The recoil ejection of F from the surface of fluorine-modified monolayer MoS2 with 1.4 F per nm² (topmost F, bonded to 1 surface S atom, initial velocity along the outward normal, 1.40 nm² supercell, T = 0 K) was studied in r²SCAN molecular dynamics (remark: not checked against measurements; the fragment may still share charge with the slab where its flight was stopped; from the kinematics of one elastic head-on hit from behind, so not a sputtering threshold), where its minimum incident He ion energy to reach the recoil threshold equals 4.58 eV, its minimum incident Ne ion energy to reach the recoil threshold equals 2.64 eV, its minimum incident Ar ion energy to reach the recoil threshold equals 3.02 eV, its minimum incident Kr ion energy to reach the recoil threshold equals 4.37 eV, its minimum incident Xe ion energy to reach the recoil threshold equals 5.97 eV and its critical electron-beam energy for recoil ejection equals 22.3 keV.

Within r²SCAN molecular dynamics, the recoil ejection of H from the surface of bare p(2×2) buckled-dimer (100) surface of silicon modified by adding 3.4 HCl per square nanometer (H knocked outward at 0° to the surface normal, starting 0.52 Å below the highest atom, 1 H-Si bond to the substrate, 1.18 nm² supercell at 0 K) (remark: this method missed its lab check on differences between elements' cohesive energies; from the kinematics of one elastic head-on hit from behind, so not a sputtering threshold) is found to have a minimum incident He ion energy to reach the recoil threshold of 5.64 eV, a minimum incident Ne ion energy to reach the recoil threshold of 20.0 eV, a minimum incident Ar ion energy to reach the recoil threshold of 37.8 eV, a minimum incident Kr ion energy to reach the recoil threshold of 77.2 eV, a minimum incident Xe ion energy to reach the recoil threshold of 120 eV and a critical electron-beam energy for recoil ejection of 1.66 keV.